Calculated properties

Formula  Space group  lab value  Method  Shear elastic modulus [GPa]  Young modulus [GPa]
TiNi8Ga3  Immm  -  r2SCAN  81  214
CaLa2ThB4O12  P-1  -  r2SCAN  49  128
Nb3BN  R-3  -  r2SCAN  113  294
CaUF6  P31m  -  r2SCAN+U  42  110
Cu3PdMg2  P6_3/mmc  -  r2SCAN  33  90
rhombohedral BN  -  BN (cubic, F-43m): shear modulus = 405 GPa (polycrystal, 298 K); BN (hexagonal, P63/mmc): Young's modulus = 85.495 GPa (ceramic, 298 K, hot-pressed, parallel to pressing)  r2SCAN+D4  101  244
FeMn5As4  P-4m2  -  r2SCAN  27  69
VTaO5  Cc  -  r2SCAN+U  38  92
ZnNH2Cl  Pna2_1  -  r2SCAN  10.4  26.6
Ag5NaSi3O9  P2_1/c  -  r2SCAN  14  37
AlFeO3  R3c  -  r2SCAN+U  122  312
Ag3TaSe4  P-43m  -  r2SCAN+rVV10  9  25
SmMn2O5  Pbam  -  r2SCAN+U  87  223
Hf3C2Te  P6_3/mmc  -  r2SCAN+rVV10  123  301
BaSrPH  P21/c  -  r2SCAN+rVV10  22  55
LiGe  P2/m  -  r2SCAN  36  87